{"compound": "tetragonal TlHSe", "space_group": "I4mm", "method": "r2SCAN+rVV10", "remark": "doubtful", "electron band mass [m_e]": 0.43}
{"compound": "SnBiO2I", "space_group": "I4mm", "method": "rev-vdW-DF2", "calculated Eg^dir [eV]": 1.836}
{"compound": "tetragonal Fr₂MoOCl₅", "space_group": "I4mm", "method": "HISS", "calculated energy band gap [eV]": 3.70}
{"compound": "InAl3SbAs3", "space_group": "P3m1", "system": "-3% biaxial strain in the (10-10) plane", "method": "DFT-PBEsol", "V/N [Å3/atom]": 24.6}
{"compound": "MgSc2Hf", "space_group": "Cmmm", "method": "vdW-DF-C09", "V/N [Å3/atom]": 22.6}
{"compound": "trigonal BaCaZn₂Ge₂", "space_group": "P3̄m1", "method": "LAK", "calculated energy band gap [eV]": 0.00}
{"compound": "orthorhombic Ti₅Au", "space_group": "Cmmm", "method": "r2SCAN+SOC", "formation enthalpy [eV atom⁻¹]": -0.19}
{"compound": "Sr2CuZn", "space_group": "R3m", "system": "+3.6% uniaxial strain along [11-20]", "method": "DFT-HSE06", "calculated energy band gap [eV]": 0.00}
{"compound": "trigonal CaSiTeO₆", "space_group": "P312", "method": "optPBE-vdW", "V/N [Å3/atom]": 12.2}
{"compound": "tetragonal Mg₂Pd", "space_group": "I4/mcm", "method": "SevenNet-l3i5 (machine-learned potential)", "K0 [GPa]": 59}
{"compound": "monoclinic Ge₄Sn₂S₄TeSe", "space_group": "Cm", "method": "DFT-PBEsol", "formation enthalpy [eV atom⁻¹]": -0.29}
{"compound": "tetragonal Rh₂PdZn₃", "space_group": "P4/mmm", "system": "(100)-plane biaxial strain: +1%", "method": "PET-OMat-S (machine-learned potential)", "lowest zone-center optical phonon frequency (negative if imaginary) [cm-1]": 95.61}
{"compound": "tetragonal Ga₃BSb₄", "space_group": "P4̄m2", "method": "optB88-vdW", "calculated energy band gap [eV]": 0.00}
{"compound": "orthorhombic CuAgO", "space_group": "Cmcm", "method": "DFT-HSE06", "calculated energy band gap [eV]": 1.85}
{"compound": "rhombohedral TiSiC₂", "space_group": "R3m", "method": "DFT-PBEsol", "static k value": 20.1}
{"compound": "tetragonal Ba₂AgO₄", "space_group": "I4/mmm", "method": "DFT-HSE06", "density of states within about 0.2 eV of the Fermi energy [states/eV per atom]": 0.065, "GH [GPa]": 50.55, "Hill-averaged Young's modulus [GPa]": 129.6, "elastic stiffness coefficient c11 [GPa]": 190.9, "elastic stiffness coefficient c12 [GPa]": 51.48, "elastic stiffness coefficient c13 [GPa]": 56.36}